compound & space group & system & method & remark & result & observed \\
\hline
PbSbS$_2$Br (100) & C2/m & d$_{slab}$ = 13.7 Å & r²SCAN & - & ionization energy 5.55 eV & - \\
Al2SeS & Pmn21 & (100) surface, 11.2 Å film & PBE & - & mean distance to the nearest neighbour 2.305 Å; distance between the film's outermost nuclei 9.892 Å; shortest distance between two atoms 2.171 Å & - \\
wolframite InTaO$_4$ (001) & - & d$_{slab}$ = 10.4 Å & optB88-vdW & doubtful: it includes the strain energy of another functional's geometry & surface energy 1.61 J/m2 & - \\
fluorite-type NiSi$_2$ (111) & - & d$_{slab}$ = 12.4 Å & r²SCAN & doubtful: it includes the strain energy of another functional's geometry & surface energy 1.10 J/m2 & - \\
R8 Sn (11$\bar{2}$0) & - & 7.0 Å thick hydrogen-passivated film & PBEsol & - & calculated band gap 0.71 eV & bulk Sn (α (gray tin), Fd-3m): band gap 0.0 eV (zero-gap) \\
Bi2O2Se & I4/mmm & neutral Se-on-Bi antisite, 25-atom cell & PBE & - & mean outward shift of the defect site's first shell of neighbours 0.004 Å; largest shift of a host atom 0.350 Å & - \\
GaAlP$_2$ (11$\bar{2}$0) & R3m & d$_{slab}$ = 7.8 Å & PBE & - & surface energy 0.81 J/m2 & - \\
Ga$_3$P$_2$As & Imm2 & - & r²SCAN & doubtful: it includes the strain energy of another functional's geometry & energy of formation -0.49 eV/atom & - \\
Hf$_3$ZrC$_2$N$_2$ & Pmm2 & neutral Hf vacancy (VHf) (site 3 of 3), 32-atom supercell, referenced to the pure elements & vdW-DF-cx & doubtful: it includes the strain energy of another functional's geometry & defect formation energy 5.36 eV & - \\
K$_5$CuSb$_2$ & R$\bar{3}$m & Pb-on-Cu substitution (PbCu), (0001) biaxial strain ε$_∥$ = +1.2% (ordered-cell indexing), 25% Pb & PBE & - & net spin moment of the cell 1 μB; largest spin moment on one atom 0.514 μB & - \\
4H-Ge & P63/mmc & neutral Ge vacancy (site 2 of 2), 32-atom cell, from the pure elements & Tersoff (force field) & - & defect formation energy 3.62 eV & - \\
Zr3Ag & P4/mmm & under -1% of biaxial strain in the (001) plane & PBE & - & density of states within about 0.4 eV of the Fermi level 1.279 states/eV per atom & - \\